Compound & Space group & Theory & Bulk modulus [GPa] & lab value \\
\hline
Ag-Au-Sn compound AgAuSn$_{2}$ & No. 164 & MACE-MPA-0 (machine-learned potential) & 57 & - \\
aluminum(I) iodide & No. 194 & DFT (PBEsol) & 12 & - \\
platinum & - & DFT (r2SCAN) & 273 & bulk modulus = 278.3 GPa (300 K) \\
ordered Hf$_{0.25}$Zr$_{0.75}$N & No. 139 & DFT (PBEsol) & 274 & - \\